First-principles data

formula & space group & method & remark & surface energy per unit area [J/m²] \\
\hline
tetragonal ordered BeGe0.5Si0.5N2(110) slab & I-42m & r2SCAN & may be polar & 3.08 \\